Calculated properties

layered hexagonal (held flat) AlN with Y on 33.3% of the cation sites, clamped to the wurtzite phase's (0001) plane at +2% biaxial strain, one quasi-random Al32Y16N48 cell by r2SCAN+rVV10 -> volume per cation site 23.90 Å³, c/a ratio 1.389, mean in-plane stress (positive if tensile) -10.1 GPa
a free-standing (100) film of 6 cation layers cut from antipolar orthorhombic (Pbca) HfO2, indexed on a 10.0 × 5.2 × 5.0 Å cell, with 2 HCl taken up on each face per 26 Å² cell by LDA on r2SCAN+rVV10 geometries (remark: not checked against measurements; the bare film is only metastable) -> energy change from the bare film (per HCl taken up, negative if favorable) -2.191 eV
near-interfacial oxygen vacancy in the Al₂O₃/Al₀.₂₅Ga₀.₇₅N(0001) system, 1.1 Å into the amorphous Al2O3 from interface 2, the N face, (000-1), of Al0.25Ga0.75N against Al2O3, total charge +2, reaction: among the atoms of H in the O vacancy + H on a nearby anion, a step that breaks Al-O, Al-O, O-Al and O-H and forms O-H by r2SCAN + transition-state theory with a kT/h prefactor (remark: one path at one site in one model; a more direct path may be much lower; not checked against measurements) -> log10 of the zero-point-corrected forward rate per second (at 125 °C) -6.2, log10 of the zero-point-corrected forward rate per second (at 400 °C) 1.9, log10 of the zero-point-corrected reverse rate per second (at 125 °C) -10.6, log10 of the zero-point-corrected reverse rate per second (at 400 °C) -0.8
In in place of one Co atom in the top plane of the Co/Si-terminated CoSi2(110) surface, In relaxes off the site by rev-vdW-DF2 -> height of In above the clean surface's top atoms 1.05 Å, displacement of In from the lattice site 1.05 Å, distance from In to the nearest Si 2.80 Å, Bader charge of In 0.27 e, largest displacement of a host atom 0.35 Å
wurtzite GaN [P6₃mc], iridium interstitial, charge +2, spin 1/2, about Cs symmetry, nucleus: Ga with 4 N at 1.92 to 1.96 Å, 5.45 Å from the atom with the most spin by r2SCAN on HSE06 geometries (remark: this charge is never the stable one; the isotropic part lacks core polarization; in a test radical the isotropic part was over 25% off the all-electron value) -> isotropic ⁶⁹Ga hyperfine coupling a 5.34 MHz, axial ⁶⁹Ga hyperfine coupling b (A∥ = a + 2b) 2.44 MHz
c-Si, nickel interstitial paired with substitutional bismuth, net spin 0 μB at charge +1 and 1 μB at charge 0 by HISS + one-dimensional multiphonon theory with HSE06 coupling (remark: the pair isn't bound at some charges; depends on the cell's size; other routes probably dominate; such values missed their lab check badly, and real capture can be far faster) -> direct multiphonon capture cross-section at 300 K (electron capture at charge +1) 2e-14 cm²
interstitial O near the Si₂N₂O/Si(001) interface, 0.6 Å into the Si from interface 2, bonded to 2 Si at charge 0, bonded to 2 Si at charge -2, Fermi level at the VBM of Si, against O2 molecules by hybrid DFT (HSE06) (remark: one site in one model; the defect moves or rebonds away from this site; not checked against measurements) -> formation energy (charge 0) -3.77 eV, formation energy (charge -1) 0.40 eV
a single Co adatom on Al(111) with Cu in a quarter of its top layer by r2SCAN+rVV10 (remark: a lower site may have been missed; functionals disagree on its spin; the added element's arrangement is assumed) -> distance to the nearest Al atom (at the easiest hop's saddle) 2.30 Å, height above the clean surface's outermost atom (at the easiest hop's saddle) 1.36 Å, magnitude of its Hirshfeld spin moment (at the easiest hop's saddle) 1.77 μB
hydroxylated α-cristobalite SiO₂(101) (single silanols, 4.9 OH/nm²), reaction O-W(NtBu)2(NMe2)* + H2 → O-WH(NtBu)2* + HNMe2 (co-reactant's ligand exchange; following O-H* + W(NtBu)2(NMe2)2 → O-W(NtBu)2(NMe2)* + HNMe2; the grafted W is bonded to one O of the surface), 1.63 nm² cell by rev-vdW-DF2//r2SCAN+rVV10 (remark: not checked against measurements) -> adsorption energy before reaction (negative if bound) -0.09 eV, reaction energy (from the separated reactants to the separated products) 0.95 eV, reaction energy (from the separated reactants to the separated products, at the best site found) 0.85 eV, reaction energy (from the separated reactants to the adsorbed products, before desorption) -0.21 eV, desorption energy of the gaseous product 1.16 eV
GaP (110) surface, no adsorbates, etch step (*P)2(*PF)GaF → the surface without it + GaF(g) (GaF leaving; once the site has reacted with 1 F2), 1.25 nm² cell by HSE06-D3(BJ)//r2SCAN+rVV10 (remark: not checked against measurements; it's only for a move to another site) -> reaction energy (to the adsorbed products, before desorption) 2.01 eV
pristine Ru(0001) slab, band of the bend of CH bonded to two C and Co (the 5th highest in wavenumber of 6 such; 2 modes per cell) at the reacting site after the step CoCp(CO)2 → Co(C5H5)(CO)* + CO*, 1.0 nm² cell by r2SCAN+rVV10 (remark: such values missed their lab check in r2SCAN+rVV10; the product may have lower forms) -> harmonic wavenumber of the band's lowest mode 911 cm-1, harmonic wavenumber of the band's highest mode 927 cm-1
chlorinated α-Al₂O₃(0001) with 5.1 terminal Cl and 5.1 bridging OH per nm², reaction O-H* + Si2Cl6 → O-Si(SiCl3)Cl2* + HCl (first ligand exchange; SiCl3 = trichlorosilyl), 1.37 nm² cell by r2SCAN+rVV10 -> length of the new Si-O bond in the product 1.63 Å